crystal  space group  functional  net spin moment [μB/atom]
sillenite-type Bi12GaO20  -  r²SCAN  0.00
Cr2 O6 Sb1  No. 136  r²SCAN  0.56